HoLi₃Sb₂ (space group P-3m1) by r2SCAN -> shear modulus μ 37.3 GPa, Young's modulus 88.7 GPa, negative ratio of transverse to axial strain 0.19, density 5.64 g/cm^3, bulk modulus 47.4 GPa, universal anisotropy factor A_U 0.79